* H-covered Si₀.₅Ge₀.₅(100) surface (2×1, 1 H on each dimer atom), etch step (*Si)2SiH2 + H(g) → (*Si)SiH3 + *Si• (H• breaking the Si-Si back bond; once the site has reacted with 1 H2), at a site with one Si that starts bonded to H at 1.49, H at 1.49, Si at 2.35 and Si at 2.35 Å, whose 2.35 Å bond breaks, 1.22 nm² cell: r2SCAN+rVV10 (remark: not checked against measurements; one random arrangement of the alloy) E(product) − E(separated reactants) -1.07 eV
* dissociation of adsorbed AlHI into adsorbed AlI and H on the Al/Co-terminated CoAl(110) surface: rev-vdW-DF2 (remark: this method puts whole depositions too far uphill) reaction energy E_rxn, non-interacting separate adsorbates -0.17 eV
* amorphous SiO2 with 4.1 OH per nm², reaction O-H* + MoO2Cl2 → O-MoO2Cl* + HCl at a full inhibitor layer of butylphosphonic acid (bound by BuPO3H2 + OH* → PC4H10O3* + H2O; 3.4 per nm²), 1.45 nm² cell: r2SCAN+rVV10 (remark: not checked against measurements; one patch of a glass that a learned potential made; the separated products may be too high; the slab has a lower form) overall reaction energy, separated reactants to separated products 0.91 eV
* reaction Ru(cymene)(chd)* + O* → Ru(cymene)* + cyclo[CH(O)CH2CH2CHCHCH]* on Ru(0001), chd: 1,3-cyclohexadiene, cymene: p-cymene: optB88-vdW//rev-vdW-DF2 (remark: this method puts whole depositions too far uphill) reaction energy E_rxn, non-interacting separate adsorbates -1.72 eV